Computed values

Os3PtCu in P-3m1, #164; Meep, on r²SCAN; extinction ratio of the wire-grid polariser at a wavelength of 365 nm 40.1 dB; pass-axis transmittance of the wire grid at 365 nm 67 %
ScMo2C2H in Immm, #71, (130) surface plane; GGA-PBEsol; specific surface energy 1.77 J/m²
Cu11Zn4GeSe16 in R3m, #160; r²SCAN; compression modulus 71 GPa
LaRu3IrSb12 in R-3, #148; r²SCAN; net magnetization 0.00 μB/atom
Ca2GaAlO5 in Ima2, #46; r²SCAN; crystal density 4.11 g/cm³; decomposition energy (negative if stable) -2 meV atom⁻¹; cohesive energy 5.73 eV atom⁻¹
GeSi5 in Pmma, #51; r²SCAN+rVV10; rigidity modulus 66 GPa; elastic modulus (E) 161 GPa
LiSm3SnS7 in P63; HSE (remark: 4f moments left out); net magnetization 0.00 μB/atom
CuTa3O8 in P21/c; HSE; calculated energy gap 2.82 eV
Co2InP in Pmmn, #59; GGA-PBEsol; enthalpy of formation -0.47 eV atom⁻¹
Cs3K3GaSb3 in P63/mmc; HSE06+D3; calculated energy gap 0.00 eV
ZnB2Se4 in Pc, #7; G0W0 with spin-orbit coupling; calculated energy gap 3.37 eV
YGe2Si in Cmcm, #63, (170) surface plane; r²SCAN+rVV10; work function φ 4.10 eV